First-principles data

Calculations on CaTa2O6 (R3) with r2SCANh yield a theoretical least direct gap of 4.34 eV, a density of 7.04 g/cm³ and an energy above competing phases of 81 meV/atom.